Computed values

pristine monoclinic HfO₂(001), surface Hf atom (bonded to 5 O and H; 0.9 Å below the adsorbate-free surface's top heavy atom) beside reacted trisilylamine (split into H8NSi3 (on Hf and O) and H (on Hf)), coverage 0.95 per nm² by PBEsol ΔSCF on r2SCAN+rVV10 geometries (remark: its lab check passed, but had no case like this; the surface is metastable, as it has a lower form; its calibration, in a metal, may not carry over; other products may be lower; less sure for a transition metal in a compound) → Hf 4f7/2 core ionization energy (relative to the vacuum level of the surface with no adsorbate, calibrated using one experimental peak) 21.51 eV